Calculated properties

Within RPBE//rev-vdW-DF2, AlH₃(N(CH₃)₃)* → AlH₃* + N(CH₃)₃* on Ir(111) precovered with 6.8 Cl per nm² (surface cell area 1.03 nm²) (remark: only an estimate, as no saddle converged) is found to have an ETS − E(gas-phase reactant) of -2.07 eV.
Within DFT-HSE06, a H interstitial defect neighboring a Ti substitutional on Hf in zircon-type hafnium(IV) silicate (charge 0, spin 1/2, about C1 symmetry, nucleus: O with 1 Si at 1.62 Å, 1 Hf at 2.11 Å and 1 Ti at 2.17 Å, 2.17 Å from the atom with the most spin) is found to have a ¹⁷O hyperfine coupling (Axx + Ayy + Azz)/3 of 2.35 MHz, an electron–nuclear dipolar coupling constant T for ¹⁷O (A∥ = A_iso + 2T) of -0.70 MHz, a Voronoi atomic spin population ρ of 0.000 electrons and an atomic p spin population ρp (PAW sphere) of -0.004 electrons.
Within HSE06-D3(BJ)//r2SCAN+rVV10, the reaction ZrH2* + 2 F* → ZrH2F2(g) at the added Zr atom (originally bonded to 6 F) on β-ZrF₄(100) with one added ZrF₄ unit (1.54 nm² surface cell) (remark: not checked against measurements) is found to have an E_des of the etch product of 2.15 eV.
Within r2SCAN on HSE06 geometries, a Nb substitutional on Zr neighboring a N substitutional on O in baddeleyite (zirconium(IV) oxide) (charge +1, spin 1/2, on the O site with 3 Zr at a mean 2.09 Å, about C1 symmetry, nucleus: Zr with 6 O at 2.06 to 2.25 Å and 1 N at 2.19 Å, 2.19 Å from the atom with the most spin) (remark: hardly checked against measurements for such a metal; this charge is never the stable one; the isotropic part lacks core polarization; in a test radical the isotropic part was over 25% off the all-electron value) is found to have an axial hyperfine parameter b of ⁹¹Zr (defined by A∥ = a + 2b) of -1.18 MHz.
Within PBEsol ΔSCF on r2SCAN+rVV10 geometries, a Mo atom (bonded to 2 O and 2 Cl, and to 2 N of the surface) of intact adsorbed MoO2Cl2 on GaN(10-10), with one NH2 on each top Ga and one H on each top N (coverage 1.01 per nm²) (remark: its lab check passed, but had no case like this; its calibration, in a metal, may not carry over; less sure, as electrons probably drifted into a level that the hole pulls down; functionals disagree widely; less sure for a transition metal in a compound) is found to have a Mo 3d5/2 binding energy (referenced to the vacuum level of the adsorbate-free surface, calibrated to one measured line) of 235.67 eV.
Zr/Pd(111) (single adatom, B step, triangular microfacet) was studied in r2SCAN+rVV10 (remark: this method missed its lab check on barriers; the adatom is metastable, as it's lower once it enters or rearranges the surface; the program warned about an electronic state; the slab's magnetism may be an artefact), where its hop barrier on the terrace at the top of the step equals 0.091 eV, its step-down diffusion barrier via the hopping mechanism, relative to the upper-edge site equals 1.237 eV, its step-edge (Ehrlich–Schwoebel) barrier for interlayer hopping, descent saddle minus terrace saddle equals 1.254 eV, its downhill exchange barrier at the step, from the upper edge equals 0.015 eV and its ΔEES for the exchange mechanism, ETS(descent) − ETS(terrace) equals 0.032 eV.
H interstitial in amorphous In-Si-O (In:Si = 5:1) (EF at the CBM, referenced to ½H₂) was studied in HSE06 (relaxed in HSE06) (remark: a learned potential made the glass; the activation energy is too high, to judge by measurements on In-Ga-Zn oxides), where its standard deviation across samples of the minimum formation energy plus long-range diffusion barrier, charge +1 equals 0.12 eV.
Within HSE06 on r2SCAN geometries, Ta interstitial in a-Al₂O₃ (average of the lowest-energy sites of the cells) (remark: not checked against measurements; a learned potential made the glass) is found to have a transition level (3+/4+) above Ev of 2.76 eV, a triple donor level (2+/3+) above Ev of 3.47 eV, a double donor level (+/2+) above Ev of 4.24 eV and a donor level (0/+) above Ev of 4.47 eV.
splitting of RhCl(PF₃)₂* into RhCl(PF₃)* and PF₃* on the (111) face of rhodium with preadsorbed hydrogen at 12.7 × 10¹⁴ cm⁻² (surface cell area 1.57 nm²) was studied in harmonic transition-state theory on r2SCAN+rVV10//rev-vdW-DF2 (remark: the same calculation in rev-vdW-DF2 missed its lab check on clean surfaces' barriers; the barrier may be too high, as the path starts above the reactants' lowest state; the slab's lower magnetic state isn't used; may be too fast, as any rise to the separated fragments isn't counted), where its log10 kf(200 °C) in s⁻¹ equals 6.3, its log10 kf(300 °C) in s⁻¹ equals 7.3, its log10 kf(400 °C) in s⁻¹ equals 8.0 and its log10 of the reactive sticking coefficient at 300 °C, neglecting site blocking by the layer equals 0.0.
The reaction H* + H* → H2(g) (recombinative desorption) at two top atoms that face each other across a trough (Ga-H and P-H) on GaP(110) slab, otherwise clean (1.25 nm² supercell) was studied in transition-state theory on RPBE//r2SCAN+rVV10 (remark: r2SCAN+rVV10 missed its lab check on barriers), where its base-10 logarithm of the rate constant in s⁻¹ for crossing the activation barrier at 400 °C equals 8.4, its base-10 logarithm of the rate constant in s⁻¹ for crossing the activation barrier at 550 °C equals 9.3 and its base-10 logarithm of the rate constant in s⁻¹ for crossing the activation barrier at 700 °C equals 9.9.
An O atom (bonded to 4 In at 2.08 to 2.22 Å) in non-crystalline In–Ga–Zn oxide with [In]:[Ga]:[Zn] = 10:1:1 (pristine structure from quench run 5) was studied in r2SCAN with semicore states (remark: such values missed their lab check; a learned potential made the glass), where its NQCC C_Q for ¹⁷O equals -1.73 MHz.
the breaking of the silicon-silicon bond in SiH(SiH₃)₂-SiH₃ (a molecular model of silicon) by HF under aqueous conditions (6 more waters included explicitly, 1 mol dm⁻³ etchant, proceeds directly with no adduct) was studied in ωB97M-V/SMD//B3LYP-D4 (remark: this method missed its lab check), where its gas-phase electronic energy term in the Gibbs free energy barrier ΔG‡ at 25 °C equals 91.6 kJ/mol, its implicit solvation term in ΔG‡ (25 °C) equals -25.0 kJ/mol, its ZPE correction to the activation free energy at 25 °C equals -1.4 kJ/mol, its thermal enthalpy term in the activation free energy at 25 °C equals 2.6 kJ/mol and its ΔG‡ − ΔH‡ at 25 °C (entropic term, −TΔS‡) equals 49.1 kJ/mol.
A surface O atom (bonded to 3 Hf, and to Si of the adsorbate; 0.9 Å below the adsorbate-free surface's top heavy atom) beside intact adsorbed SiH2(NEt2)2 on hydroxylated monoclinic HfO2(-111), with 2.3 terminal OH and 2.3 bridging OH per nm² (coverage 0.57 per nm²) was studied in PBEsol ΔSCF on r2SCAN+rVV10 geometries (remark: its lab check passed, but had no case like this), where its O 1s binding energy (referenced to the vacuum level of the adsorbate-free surface, calibrated to one measured line) equals 536.13 eV and its O 1s core-level shift with respect to the substrate line equals 0.78 eV.
A Sc substitutional on Hf in ordered Hf₀.₅Zr₀.₅O₂ in #7 (polar orthorhombic phase, Hf and Zr in alternate (001) planes, charge 0, spin 1/2, about C1 symmetry, nucleus: O with 2 Hf at 2.03 to 2.22 Å and 1 Zr at 2.16 Å, 2.58 Å from the atom with the most spin) was studied in DD-PBE0 on HSE06 geometries (remark: a lower, rearranged state exists), where its ¹⁷O hyperfine coupling (Axx + Ayy + Azz)/3 equals -13.5 MHz, its electron–nuclear dipolar coupling constant T for ¹⁷O (A∥ = A_iso + 2T) equals -15.9 MHz, its oxygen-17 quadrupole coupling constant (QCC) equals 2.00 MHz and its Voronoi atomic spin population ρ equals 0.093 electrons.
the reaction Ru(chd)(CO)2* → Ru(chd)(CO)* + CO* on Al/Ru-terminated RuAl(110) (chd: 1,3-cyclohexadiene) was studied in r2SCAN+rVV10//rev-vdW-DF2 (remark: the same calculation in rev-vdW-DF2 missed its lab check; no saddle was found on the path; the slab's lower magnetic state isn't used), where its maximum energy along the proposed reaction path, relative to the adsorbed reactant equals 0.11 eV.
Ge on Al's site next to La on Al's site in alpha-Al2O3 in R-3c (charge +2, spin 1/2, about C1 symmetry, nucleus: La with 11 O at 2.13 to 3.04 Å, part of the defect, 4.13 Å from the atom with the most spin) was studied in DFT-HSE06 (remark: the isotropic part lacks core polarization), where its isotropic hyperfine constant a_iso of ¹³⁹La equals 44.2 MHz and its anisotropic ¹³⁹La hyperfine coupling constant b (A∥ = a + 2b) equals 44.9 MHz.
gaseous GaF3(thf) (name: trifluoro(tetrahydrofuran)gallium) was studied in G0W0@ωB97X-D3(BJ)//ωB97X-D3(BJ) (remark: not checked against measurements), where its negative of the energy of occupied level 8 relative to vacuum, counted from the highest, degenerate levels grouped equals 15.6 eV, its negative of the energy of occupied level 9 relative to vacuum, counted from the highest, degenerate levels grouped equals 16.3 eV, its negative of the energy of occupied level 10 relative to vacuum, counted from the highest, degenerate levels grouped equals 16.4 eV, its negative of the energy of occupied level 11 relative to vacuum, counted from the highest, degenerate levels grouped equals 16.8 eV, its negative of the energy of occupied level 12 relative to vacuum, counted from the highest, degenerate levels grouped equals 18.4 eV and its negative of the energy of occupied level 13 relative to vacuum, counted from the highest, degenerate levels grouped equals 18.9 eV.
Within DFT-HSE06, a Sn substitutional on Si neighboring a C substitutional on O in low quartz (silicon(IV) oxide) (lowest-energy configuration for each charge state) (remark: the spin is unsure; not checked against measurements) is found to have a defect relaxation volume for q = 0 of 22.5 Å3, a dE_f/dε for biaxial strain in the (001) plane, tension positive, q = 0 of -75 meV/%, a strain derivative of the defect formation energy for uniaxial stress along [100] (tensile strain positive), charge state 0, minimum over defect orientations of -82 meV/% and a rate of change of the formation energy with uniaxial-stress tensile strain along [100], q = 0, highest value over orientations of -5 meV/%.
Within HSE06 + one-dimensional multiphonon theory, a missing Zn atom neighboring a missing O atom in zincite (zinc monoxide) (net spin moment: 1 μB for charge +1, 0 μB for charge 0) (remark: other routes probably dominate; such values missed their lab check badly, and real capture can be far faster) is found to have a direct MPE electron capture cross section at 300 K (initial charge +1) of 5e-20 cm², a direct MPE electron capture cross section at 150 K (initial charge +1) of 3.7e-21 cm², a direct MPE electron capture cross section at 450 K (initial charge +1) of 3.4e-19 cm², a direct multiphonon electron capture coefficient at 300 K for the defect in charge state +1 of 1.2e-12 cm³/s and an apparent activation energy for thermally activated electron capture, from σn(T) near 300 K, capture at charge +1 of 0.12 eV.
yttrium at the commensurate interface between Cu(111) and the Ta-terminated (0001) surface of trigonal Ta₂N (substituting on the most compressed Cu site, one solute atom per 0.72 nm², matched at 13:9 surface cells, rotated by 13.9°, Ta₂N strained by -1.2% and -1.2%) was studied in DFT-r2SCAN (remark: not checked against measurements; an idealized interface, with no sites tried inside the Ta2N), where its solute segregation energy, referenced to a substitutional site in bulk Cu (negative values favour segregation) equals 0.63 eV.
Al(CH₃CH(CH₂)CH₃)2Cl/NiAl(100) (Al-terminated) was studied in detailed balance with unit sticking on optB88-vdW//rev-vdW-DF2 (remark: the same calculation in rev-vdW-DF2 missed its lab check on binding energies), where its log₁₀ of the desorption rate coefficient in s⁻¹ at 200 °C equals -7.1, its log₁₀ of the desorption rate coefficient in s⁻¹ at 300 °C equals -2.6 and its log₁₀ of the desorption rate coefficient in s⁻¹ at 400 °C equals 0.5.
Within ωB97X-D3(BJ), the gas-phase formation of InH₃ and SiH₃CH₃ from InH₂(CH₃) and SiH₄ via ligand exchange is found to have a new In–H bond length in the first product of 1.72 Å, a Mayer bond index for the In-H bond formed in the first product of 0.96, a Hirshfeld atomic charge of indium in product 1 of 0.45 e, a new Si–C bond length in the second product of 1.87 Å, a Mayer bond order of the new Si-C bond in the second product of 1.10 and a Hirshfeld charge of the silicon atom in the second product of 0.31 e.
Within ωB97X-D3(BJ), the reactant complex of the gas-phase protolysis Ir(Me-amd)(CO)2 + CH3OH → Ir(CH3O)(CO)2 + HMe-amd (singlet; HMe-amd: N,N'-dimethylacetamidine, Me-amd: N,N'-dimethylacetamidinate) is found to have a r_Ir–N (bond cleaved in the reaction) of 2.08 Å, an Ir-N Mayer bond order (bond broken by the reaction) of 1.07, a r_H–O (bond cleaved in the reaction) of 0.97 Å, a H-O Mayer bond order (bond broken by the reaction) of 0.90, a distance between the Ir and O atoms that become bonded in the reaction of 3.37 Å and a Mayer bond order of the Ir–O bond formed in the reaction of 0.00.
the arsenic dangling bond backed by two gallium atoms in the vicinity of the interface of Al₂O₃ with arsenic-terminated GaAs(001) (0.7 Å into the GaAs from interface 1, the upper As-terminated (001) face of GaAs against Al2O3, total charge 0, reaction: As-H → bare As + H on a nearby anion) was studied in DFT-HSE06 (remark: one path at one site in one model; not checked against measurements), where its forward activation energy equals 1.47 eV.
Ru migration by the vacancy mechanism in ZrSi2 in Cmcm (on Zr's site, paired with a vacancy of Zr, axes c < a < b) was studied in optB86b-vdW on r2SCAN geometries (remark: the same calculation in r2SCAN missed its lab check), where its activation energy of diffusion at a fixed vacancy concentration equals 3.45 eV.
Within DD-RSH-CAM, a Ge substitutional on Ga in CuAu-ordered Ga₀.₅Al₀.₅As in #115 (atomically ordered alloy) (remark: a lower state may be missing; a charge may not be stable; a further charge may be stable; this method missed its lab check) is found to have a lowest thermodynamically stable charge state of -1 e.
A missing O atom neighboring a Ge substitutional on Y in cubic yttrium sesquioxide (charge -2, spin 1/2, on the Y site with 6 O at a mean 2.28 Å, about C1 symmetry, nucleus: O with 3 Y at 2.11 to 2.19 Å, 3.3 Å from the atom with the most spin) was studied in r2SCAN on HSE06 geometries, where its oxygen-17 quadrupole coupling constant (QCC) equals 1.23 MHz and its Voronoi atomic spin population ρ equals 0.027 electrons.
Within PBE0-D3(BJ)//ωB97X-D3(BJ), the gas-phase dissociative electron attachment e⁻ + Sc(OEt)3 → Sc(OEt)2 + OEt⁻ (remark: not checked against measurements) is found to have a thermochemical threshold Eth(0 K) of 3.17 eV.
Within DFT-HSE06, K on Bi's site in rhombohedral Bi2Te3 in R-3m (with the pure elements as reservoirs) (remark: not checked against measurements) is found to have a formation energy with the Fermi level at midgap of -0.68 eV, a preferred defect charge q with the electron chemical potential at mid-gap of -2 e, a formation energy at the VBM for charge state 0 of -0.04 eV and a formation energy at the VBM for charge state -2 of 0.19 eV.
Within DFT-PBEsol, the band of the O-H stretch of hydrogen-bonded OH bonded to Ga and In (the higher in wavenumber of 2 such; one mode per cell) at the reacting site before the step O-SiH2(NEt2)* + H2O → O-SiH2(OH)* + HNEt2 (earlier: SiH2(NEt2)2 binds at O-H and loses NEt2 as HNEt2) on amorphous InGaZnO₄ surface model (OH coverage = 6.9 nm⁻²) (cell area 1.2 nm²) (remark: one small patch, and a learned potential made the glass) is found to have an average interatomic distance in the bonds that stretch of 0.999 Å.
A freestanding 1.11-nm-thick (001)-oriented thin film of nickel monosilicide (NiSi) in #62 (16-atomic-layer slab, Si-terminated on both sides, unrelaxed spacing of 0.59 Å to the subsurface Ni layer, ordered H adlayer of 5.9 atoms/nm² on the top surface) was studied in RPBE on rescaled r2SCAN geometries (remark: not checked against measurements), where its [E(slab + n H) − E(slab) − (n/2) E(H₂)]/n without ZPE equals -0.37 eV.
Within ωB97M-V/SMD//B3LYP-D4, the cleavage of the Si–Si bond in the Si cluster model Si(SiH₃)F₂-SiH₃ by aqueous F⁻ (no added explicit water, 1 mol L⁻¹ etchant, associative reaction path) (remark: this method missed its lab check; the change with temperature is unreliable; rough, as its top isn't a saddle; with so few waters the barrier may be far off) is found to have a ΔG‡ at 80 °C (maximum rise in G from the reactants or any prior minimum) of 65.2 kJ/mol and a log10(k_Eyring/s⁻¹) per bond at 80 °C with 1 mol/L etchant of 3.2.